- polar orthorhombic (Pca21) Hf0.5Zr0.5O2 with Ce on 12.5% of the cation sites, (111) thin film, in-plane biaxial strain -2%, one Hf14Zr14Ce4O64 quasirandom supercell, homogeneous ferroelectric switching along the polar/spacer layer-exchange path: r2SCAN+rVV10 (remark: this method missed its lab check; real films switch at far lower fields) intrinsic coercive field for forward switching, from the steepest slope of the energy path 7.1 MV/cm, intrinsic Ec from the steepest slope of the path (backward) 4.7 MV/cm
- monoclinic HfO2 (P21/c), complex formed by Mg replacing Hf and Y replacing Hf, charge 0, spin 1/2, about C1 symmetry, nucleus: O with 3 Hf at 2.05 to 2.14 Å, 3.28 Å from the atom with the most spin: HSE a_iso(¹⁷O) -15.1 MHz, uniaxial hyperfine constant b of the oxygen-17 nucleus (A∥ = a + 2b) -12.6 MHz, eQV_zz/h at the ¹⁷O nucleus 0.78 MHz, electric field gradient asymmetry parameter 0.84, site spin magnetisation (Voronoi-cell integration) 0.072 electrons, s-orbital spin population in the atom's PAW sphere 0.002 electrons